HSE06 ΔSCF on r2SCAN+rVV10 geometries gives an Al atom (in CH3Al; bonded to C, and to 3 O of the surface) of the adsorbed product of the step AlMe2* → AlMe* + Me* (earlier: AlMe3 monomer dissociates at its bond to Me) on wurtzite (B4) ZnO with a bare (10-10) surface (at a coverage of 0.75/nm²) (remark: not checked against measurements; the product may have lower forms) an EB(Al 2p3/2) − EB(Al 2p3/2, Al bonded to 3 C in gaseous AlMe3) of -1.00 eV.
HSE06 ΔSCF on r2SCAN+rVV10 geometries predicts that a surface Al atom (bonded to 3 O, and to F of the adsorbate; 0.2 Å below the adsorbate-free surface's top heavy atom) beside reacted WF6 (split into F5W (on Al and O) and F (on Al)) on bare non-crystalline Al2O3 (at a coverage of 0.90/nm²) (remark: its lab check passed, but had no case like this; one small patch, and a learned potential made the glass; other products may be lower) has an aluminum 2p3/2 core-electron binding energy shift (ΔCEBE) from the same level in the substrate of 0.55 eV.
PBEsol ΔSCF on r2SCAN+rVV10 geometries predicts that a surface Al atom (bonded to 3 N, and to N of the adsorbate; level with the adsorbate-free surface's top heavy atom) beside intact adsorbed Hf(NEtMe)4 on clean (10-10)-oriented AlN surface (at a coverage of 0.59/nm²) (remark: its lab check passed, but had no case like this; partly dissociated, with a bond stretched by over 18%; at best metastable, as a reacted form is lower) has an aluminum 2p3/2 core-electron binding energy shift (ΔCEBE) from the same level in the substrate of 0.46 eV.
r2SCAN ΔSCF on r2SCAN+rVV10 geometries predicts that an Al atom (in C2H6Al; bonded to 2 C, and to 3 Ag of the surface) of the adsorbed product of the step AlMe3 → AlMe2* + Me* on adsorbate-free Ag(111) (at a coverage of 0.87/nm²) (remark: not checked against measurements; the product may have lower forms) has a core-level Al 2p3/2 binding-energy shift (relative to Al bonded to 3 C in gaseous AlMe3, after adding the adsorbate-free surface's work function) of -2.16 eV, an initial-state part of the Al 2p3/2 shift (relative to Al bonded to 3 C in gaseous AlMe3, after adding the adsorbate-free surface's work function) of 1.08 eV and a final-state (screening) part of the Al 2p3/2 shift (relative to Al bonded to 3 C in gaseous AlMe3, after adding the adsorbate-free surface's work function) of -3.24 eV.
r2SCAN ΔSCF on r2SCAN+rVV10 geometries gives a surface Al atom (bonded to 6 Ni and 4 Al, and to Mg of the adsorbate; 0.1 Å below the adsorbate-free surface's top heavy atom) beside adsorbed MgCp2 (with a ligand detached from its metal) on clean (110)-oriented NiAl surface (at a coverage of 1.08/nm²) (remark: its lab check passed, but had no case like this; partly dissociated, with a bond stretched by over 18%) an aluminum 2p3/2 core-electron binding energy shift (ΔCEBE) from the same level in the substrate of -0.15 eV, a ΔBE_initial(Al 2p3/2) vs. substrate peak of 0.07 eV and a relaxation contribution to the Al 2p3/2 chemical shift with respect to the substrate peak of -0.22 eV.
r2SCAN ΔSCF on r2SCAN+rVV10 geometries predicts that an Al atom (bonded to 3 C, and to O of the surface) of intact adsorbed AlEt3 on amorphous HfO2 with 6.7 F per nm² (coverage 0.84 per nm²) (remark: not checked against measurements; one small patch, and a learned potential made the glass; the surface is metastable, as it has a lower form) has a binding-energy shift of the Al 2p3/2 photoelectron peak relative to the Al site with 3 Al–C bonds in the gas-phase AlEt3 precursor of -0.81 eV, an initial-state part of the Al 2p3/2 shift (relative to Al bonded to 3 C in gaseous AlEt3) of 0.56 eV and a final-state (screening) part of the Al 2p3/2 shift (relative to Al bonded to 3 C in gaseous AlEt3) of -1.37 eV.
HSE06 ΔSCF on r2SCAN+rVV10 geometries gives an Al atom (bonded to 2 C and Cl, and to N of the surface) of intact adsorbed AlMe2Cl on clean (10-10)-oriented GaN surface (at a coverage of 1.01/nm²) (remark: not checked against measurements; at best metastable, as a reacted form is lower) a chemical shift of the aluminum 2p3/2 binding energy relative to aluminum bound to 2 C and Cl in vapour-phase dimethylaluminium chloride of -2.60 eV.
PBEsol ΔSCF on r2SCAN+rVV10 geometries predicts that an Al atom (bonded to 3 H and N) of intact adsorbed AlH3(NMe3) on O-covered Ir(111) (0.25 ML, fcc sites, 2×2) (at a coverage of 0.98/nm²) (remark: not checked against measurements; at best metastable, as a reacted form is lower) has a core-level Al 2p3/2 binding-energy shift (relative to Al bonded to 3 H and N in gaseous AlH3(NMe3), after adding the adsorbate-free surface's work function) of -0.78 eV.